[r2SCAN meta-GGA] CoFe3Sc2 (P6_3/mmc): energy of formation = -0.23 eV/atom
[r2SCAN meta-GGA] TmCuZnAs2 (P3m1): energy of formation = -0.80 eV/atom
[r2SCAN meta-GGA] In3O3Sc (P1): energy of formation = -1.99 eV/atom
[r2SCAN meta-GGA] PtTi2O6 (Pnc2): energy of formation = -2.42 eV/atom
[r2SCAN meta-GGA] Co2Th (P4_2/mmc): energy of formation = -0.07 eV/atom
[r2SCAN meta-GGA] AlFeHHf (C2/m): energy of formation = -0.39 eV/atom
[r2SCAN meta-GGA] W4CrFePtCu (P-1): energy of formation = -0.03 eV/atom
[r²SCAN+rVV10] Se4SnY2 (Cmc2_1): energy of formation = -1.68 eV/atom